DFT results

We ran r2SCAN+rVV10 on the ligand transfer F* + AlH(CH3)2 → H* + AlF(CH3)2, which hands H to the added Al atom (originally bonded to 5 F) on α-AlF3(01-12) with one added AlF3 unit (1.92 nm² cell) and found that its length of the new H-Al bond in the product is 1.55 Å.
When the reaction C5H9O2* + H2 → tBuCOOH + H* at a full inhibitor layer of pivalic acid (bound by tBuCOOH + OH* → C5H9O2* + H2O; 3.6 per nm²) on amorphous Al2O3 film surface with an areal OH density of 7.2/nm² (A = 1.11 nm² per cell) is calculated with r2SCAN+rVV10 (remark: one patch of a glass that a learned potential made; the slab has a lower form), the length of the new H-Al bond in the product is 1.73 Å.